HSE06 run on Sr2AuO2I (#166) finished: calculated energy gap = 3.63 eV